| Formula | Symmetry | Case | Method | Remark | Surface energy per unit area [J m⁻²] |
|---|---|---|---|---|---|
| ZnPt2Si2(110) slab | C2/m, No. 12 | 16.5 Å thin film | N12 | doubtful: it includes the strain energy of another functional's geometry | 1.46 |
| NiCu2AsS4(100) slab | I-42m, No. 121 | 13.0 Å thin film | MACE-MPA-0 (machine-learned potential) | - | 0.43 |
| CrCs4Te4(110) slab | I-42m, No. 121 | 15.9 Å thin film | BEEF-vdW | doubtful: it includes the strain energy of another functional's geometry | 0.24 |
| In2AlAs3 | C2 | (100) surface, 6.3 Å film | PBEsol | - | 0.69 |
| VLiSe2(11-20) slab | R3m, No. 160 | 16.8 Å thin film | SCAN+rVV10 | doubtful: it includes the strain energy of another functional's geometry | 0.88 |
| CoPd2 | C2/m | (001) surface, 11.9 Å film | MACE-MPA-0 (machine-learned potential) | - | 1.23 |
| yttrium niobate(010) slab | P2/c, No. 13 | 16.2 Å thin film | MACE-MPA-0 (machine-learned potential) | - | 1.09 |
| In2Nb5(100) slab | C2/m, No. 12 | 14.9 Å thin film | PBEsol | - | 2.10 |